First-principles data

1. LaZr₄Zn₅ (P4/mmm, no. 123): r2SCAN meta-GGA ρ × λ (worst axis) 63.0 ×10⁻¹⁶ Ω m², spin polarization P of the electric current 4 %
2. Li₅SnAs₃ (C2/c, no. 15): r2SCAN meta-GGA ρ × λ (worst axis) 243 ×10⁻¹⁶ Ω m²
3. La8SbP3Te4 (R-3m): r2SCAN+rVV10 ρ × λ (worst axis) 45.8 ×10⁻¹⁶ Ω m²
4. Ti₃Mn₂In (P4/mmm, no. 123): r2SCAN meta-GGA ρ × λ (worst axis) 117 ×10⁻¹⁶ Ω m²
5. Ti₃Mo₂Pd (P4/mmm, no. 123): r2SCAN meta-GGA ρ × λ (worst axis) 14.2 ×10⁻¹⁶ Ω m²
6. Y₄AlSe₂ (Cmcm, no. 63): r2SCAN+rVV10 ρ × λ (worst axis) 48.2 ×10⁻¹⁶ Ω m²
7. Ca₂NiRhN₂ (Pmmm, no. 47): r2SCAN meta-GGA ρ × λ (worst axis) 152 ×10⁻¹⁶ Ω m²
8. CaNiPdAl₅ (Imm2, no. 44): r2SCAN meta-GGA ρ × λ (worst axis) 18.0 ×10⁻¹⁶ Ω m²
9. V3CoN (Cmcm): r2SCAN meta-GGA ρ × λ (worst axis) 45.3 ×10⁻¹⁶ Ω m²
10. Sc₆Pt₅In (Cmmm, no. 65): r2SCAN meta-GGA ρ × λ (worst axis) 14.0 ×10⁻¹⁶ Ω m²
11. ScAgIn (P63/mmc): r2SCAN meta-GGA ρ × λ (worst axis) 18.1 ×10⁻¹⁶ Ω m², spin polarization P of the electric current 0.0 %
12. ZrV₈W₃ (P3m1, no. 156): r2SCAN meta-GGA ρ × λ (worst axis) 33.6 ×10⁻¹⁶ Ω m²